DFT results

Compound  Symmetry  Case  Method  Energy relative to the unstrained cell [meV/atom]  Mean in-plane stress, positive in tension [GPa]
ZnAlAsS  No. 160  -2.4% biaxial strain in the (0001) plane  r2SCAN meta-GGA  13.36  -4.263